ZnNiO2 (Pmmm); TASK; net magnetization 0.00 μ_B/atom
rhombohedral Sb2Te3 (R-3m); HSE06+D3; computed band gap 0.38 eV [expt.: band gap = 0.3 eV (rhombohedral)]
Gd2CN2O2 (P-3m1), (0001) in-plane biaxial strain of -0.8%; DFT-r2SCAN; net magnetization 2.00 μ_B/atom
SnGeSi4C4 (Cm), at 3 gigapascals; DFT-PBEsol; volume per atom 12.8 Å³ per atom